Formula & Space group & Method & Mean atomic volume [A^3/atom] \\
\hline
Ir₂Au₅ & C2/m, #12 & PET-OMAD-S (machine-learned potential) & 16 \\
Ra2PdO3 & Immm & HSE06 & 19 \\